Calculated properties

orthorhombic InCu4La [No. 65] / DFT-HSE06 / average DOS within approximately ±0.2 eV of the Fermi level 0.400 states/eV per atom / G_VRH 37.18 GPa / aggregate Young's modulus Y (VRH) 97.19 GPa / VRH Poisson's ratio 0.307 / vL (polycrystal) 4.131 km/s / speed of sound (shear waves, polycrystal) 2.180 km/s
Sr4SbAs [P4/mmm] / DFT-r2SCAN / average DOS within approximately ±0.2 eV of the Fermi level 0.469 states/eV per atom / orientationally averaged unscreened plasma frequency 2.996 eV / ab-plane unscreened plasma frequency 2.958 eV / c-axis Drude plasma frequency 3.071 eV / bulk resistivity × MFP, directional mean 29.58 10⁻¹⁶ Ω m² / basal-plane ρλ 30.04 10⁻¹⁶ Ω m²
cubic TaMgF6 [No. 225] / vdW-DF-cx / average DOS within approximately ±0.2 eV of the Fermi level 1.666 states/eV per atom
rhombohedral Nb3TiC3 [No. 160] / DFT-PBEsol / average DOS within approximately ±0.2 eV of the Fermi level 0.508 states/eV per atom
tetragonal Ag2Pd4La [No. 139] / LDA+SOC / average DOS within approximately ±0.2 eV of the Fermi level 0.426 states/eV per atom
rock-salt GaTe / DFT-r2SCAN / average DOS within approximately ±0.2 eV of the Fermi level 0.392 states/eV per atom / average Fermi velocity 11.49 10⁵ m/s
orthorhombic GaAg2Y2 [No. 65], at the lattice parameters of Y2Cu2Ga / DFT (LDA) / average DOS within approximately ±0.2 eV of the Fermi level 0.653 states/eV per atom
monoclinic Y3LaSb2Se2 [No. 6], (100) in-plane biaxial strain of -1.5% / DFT-HSE06 / average DOS within approximately ±0.2 eV of the Fermi level 0.323 states/eV per atom / strain energy Es 4.121 meV atom⁻¹ / direction-averaged in-plane stress σip (positive for tension) -1.599 GPa
monoclinic AuRbKBr3F [No. 6] / optB88-vdW / average DOS within approximately ±0.2 eV of the Fermi level 0.422 states/eV per atom
Ti2PtSSe5 [P3m1], at 4 GPa / rVV10 / average DOS within approximately ±0.2 eV of the Fermi level 0.298 states/eV per atom
HfV3P2 [I4mm], +1.5% biaxial strain in the (110) plane, other dimensions held / DFT-PBEsol / average DOS within approximately ±0.2 eV of the Fermi level 0.836 states/eV per atom / strain energy Es 9.615 meV atom⁻¹ / direction-averaged in-plane stress σip (positive for tension) 7.165 GPa
tetragonal Ni2LuSi2 [No. 139], +1% strain applied along the [100] axis / HSE03+SOC / average DOS within approximately ±0.2 eV of the Fermi level 0.425 states/eV per atom / strain energy Es 0.778 meV atom⁻¹ / stress along the uniaxial loading direction (positive for tension) 1.870 GPa